First-principles data

## Ti2MoAl2 intermetallic (No. 12)
r2SCAN+SOC results
electronic density of states near the Fermi level (within about 0.2 eV): 0.656 states/eV per atom

## cobalt tin iodide CoSn2I6 (No. 12), same cell size and shape as CoPb2I6
rVV10 results
min. optical phonon freq. at Γ (imag. as negative): 14.44 1/cm